First-principles data

- tetragonal Fr<sub>2</sub>WOCl<sub>5</sub> [I4mm], at p = 8 GPa: r2SCAN+SOC volume 23.7 Å³/atom